Simulation summary

With PET-OMat-S (machine-learned potential), we obtain for a free-standing 2D crystal of In8Se4TeS3 (remark: doubtful: the cell and its end members may not have kept one structure) a mixing enthalpy ΔH_mix with respect to In2SeS and In2SeTe in the same 2D structure of -3.623 meV atom⁻¹.